According to r2SCAN on HSE06 geometries, As substituting for O in monoclinic zirconia (P2₁/c, no. 14) (charge +2, spin 1/2, on the O site with 3 Zr at a mean 2.09 Å, about C1 symmetry, nucleus: Zr with 6 O at 2.03 to 2.34 Å and 1 As at 2.86 Å, 2.86 Å from the atom with the most spin) (remark: this charge is never the stable one) has a quadrupole interaction constant eQV_zz/h for zirconium-91 of -42.6 MHz and a Voronoi atomic spin population ρ of 0.099 electrons.
According to HSE06, 12.5% Ce-substituted polar orthorhombic HfO₂ (Pca21) with layer-by-layer dopant filling of adjacent cation planes normal to b (Hf₂₈Ce₄O₆₄ supercell, cell shape and volume relaxed to zero stress) (remark: not checked against measurements) has a polycrystalline bulk modulus in the Hill approximation of 212 GPa and a shear modulus (Voigt–Reuss–Hill average) of 107 GPa.